Calculated properties

r²SCAN run on TaNb₂ (I4/mmm, no. 139), (103) face finished: work function = 4.65 eV
r²SCAN run on HfTi4Mn2 (R-3m), (10-17) surface finished: work function = 4.24 eV
r²SCAN run on Mg₃Co₂ (P4₁32, no. 213), (310) face finished: work function = 3.68 eV
r²SCAN run on MnCo₃ (Immm, no. 71), (100) face finished: work function = 3.81 eV
r²SCAN run on HfW4C5 (R-3m), (01-15) surface finished: work function = 4.55 eV
r²SCAN run on Na₃AgCd₂Bi₂O (Immm, no. 71), (015) face finished: work function = 3.53 eV
r²SCAN+rVV10 run on LiCr4Se5 (I4/m), (112) surface finished: work function = 4.61 eV
PBEsol run on Re₃Al (Pm-3n, no. 223), (111) face finished: work function = 4.76 eV
r²SCAN run on CoSi (P2₁/c, no. 14), (011) face, treated as non-magnetic finished: work function = 4.96 eV; vs measured: CoSi (P213): work function = 4.87 eV (polycrystal)
r²SCAN run on Ru2O5 (C2/c), (310) surface finished: work function = 6.65 eV
r²SCAN run on V₅Fe₁₀Ga₄Si (I4/m, no. 87), (110) face finished: work function = 4.18 eV
r²SCAN+rVV10 run on CuS2 (Pnma), (100) surface finished: work function = 5.31 eV
r²SCAN+rVV10 run on ScCd₂Sn (P4/mmm, no. 123), (110) face finished: work function = 3.88 eV
r²SCAN run on MgBeSi₂ (P4₂/nmc, no. 137), (201) face finished: work function = 3.61 eV
r²SCAN run on Nb₃Ni (Pm-3n, no. 223), (211) face, treated as non-magnetic finished: work function = 3.89 eV
r²SCAN run on Ni₅SbSe₂ (I4/mmm, no. 139), (001) face, treated as non-magnetic finished: work function = 4.84 eV
r²SCAN run on HfTi₅Cr₆Ge₆ (Amm2, no. 38), (110) face finished: work function = 3.64 eV
r²SCAN run on VMn2Co3B3 (Pmma), (311) surface finished: work function = 4.75 eV
r²SCAN run on Fe3Te (P63/mmc), (10-10) surface finished: work function = 4.28 eV
r²SCAN run on BaIn₂Ge₆As₂ (R-3m, no. 166), (0001) face finished: work function = 1.56 eV
r²SCAN run on Hf10MnSb5 (I422), (110) surface finished: work function = 3.96 eV
r²SCAN run on ReMn2AlC (P4/mmm), (110) surface finished: work function = 3.59 eV
r²SCAN run on Mo2O3 (R-3c), (11-23) surface finished: work function = 3.63 eV
r²SCAN run on Cu₄FeS₄ (I-42m, no. 121), (001) face finished: work function = 5.85 eV